Computed values

Q: What does TASK give for O_i near the SiO2/4H-SiC(11-20) interface (0.8 Å into the amorphous SiO2 from interface 1, bonded to 2 Si at charge 0, bonded to 2 Si at charge -2) (remark: one site in one model; shallow levels aren't counted; includes a wider rearrangement of the stack; its rebonding leaves an atom further out short of a bond; the defect moves or rebonds away from this site; its depth differs with its charge)?
A: The most stable defect charge state at the valence-band edge of 4H-SiC is 0.00 e and the lowest-formation-energy charge state at the 4H-SiC conduction band minimum is -2 e.